First-principles data

Q: What does SOGGA give for Zr2AgAuHg4 (Amm2, #38)?
A: The density of states N(E) averaged over approximately EF ± 0.2 eV is 0.547 states/eV per atom.

Task: estimate the DFT-LDA result for CoCuAuNi2 (P4mm, #99) (-1.6% biaxial strain in the (001) plane).
Answer: density of states N(E) averaged over approximately EF ± 0.2 eV 1.018 states/eV per atom, spin polarisation in the vicinity of the Fermi level -54.09 % and largest single-site spin moment (m_max) 1.664 μ_B

Q: What does GGA-PBEsol give for MoCo4Al5 (P4/mmm, #123) (+2.4% biaxial strain in the (001) plane)?
A: The density of states N(E) averaged over approximately EF ± 0.2 eV is 0.716 states/eV per atom and the average in-plane normal stress (+ tensile, − compressive) is 6.761 GPa.

Q: What does BLYP give for HfCuIr2Co2Al2 (P-4m2, #115) (+3% biaxial strain in the (001) plane, other dimensions held)?
A: The density of states N(E) averaged over approximately EF ± 0.2 eV is 0.407 states/eV per atom.

Q: What does HSE give for Ni5Pd (P4/mmm) (spins ferromagnetic)?
A: The density of states N(E) averaged over approximately EF ± 0.2 eV is 0.463 states/eV per atom, the spin polarisation in the vicinity of the Fermi level is -54.41 % and the largest single-site spin moment (m_max) is 1.054 μ_B.

Q: What does TM give for Pb2WTiO6 (C2/m, #12)?
A: The density of states N(E) averaged over approximately EF ± 0.2 eV is 0.393 states/eV per atom.

Task: estimate the r²SCAN result for Ni3S (C2/m, #12) (at 5 GPa).
Answer: density of states N(E) averaged over approximately EF ± 0.2 eV 0.892 states/eV per atom

Task: estimate the GGA-PBEsol result for Mo4Ru3Co (I4/mmm, #139).
Answer: density of states N(E) averaged over approximately EF ± 0.2 eV 1.015 states/eV per atom